With r2SCAN+D3(BJ)+SOC, we obtain for Sc₃Hf₂ZrP₆ (C2/m) (remark: doubtful: it includes the strain energy of another functional's geometry) an E_mix (ref. ScHfP₂ and ScZrP₂, both R3̄m) of -0.19 meV atom⁻¹.